Computed values

rVV10 predicts that ZrS₂ (zirconium disulfide) (#186) (uniaxial strain ∥ [112̄0]: +3%, transverse dimensions constant) has an energy difference ΔE with respect to the unstrained lattice of 8.035 meV per atom and a stress along the uniaxial loading direction (positive for tension) of 3.575 GPa.

DFT (LDA) gives Mg₂ZnN₂ (magnesium zinc nitride) (#12) a conduction-band effective mass of 0.17 m_e.